First-principles data

HSE06//r2SCAN+rVV10 predicts that the initially bare amorphous HfO2 surface at an adsorbed HBr coverage of 2.5 nm⁻² (lateral cell area of 1.20 nm²) (remark: a rebuilt layer, which a real surface needn't reach; one patch of a glass that a learned potential made) has a ΔV_vac relative to the unmodified surface, referenced to the bulk-like potential in the slab interior of 0.06 eV.